| crystal | symmetry | system | theory | result |
|---|---|---|---|---|
| tetragonal ZrTa2Fe3 | P4/mmm, no. 123 | - | EAM (force field) | Voigt–Reuss–Hill shear modulus 51.28 GPa; E_Hill 138.4 GPa; elastic constant C11 195.1 GPa; elastic constant C12 145.4 GPa; elastic constant C13 137.3 GPa; elastic constant C33 161.4 GPa |
| α-disodium carbonate | - | under biaxial strain of -1.5% in the (0001) plane, other dimensions fixed | GGA-PBEsol | strain-induced change in total energy 2.818 meV per atom; mean in-plane stress (negative in compression) -2.552 GPa |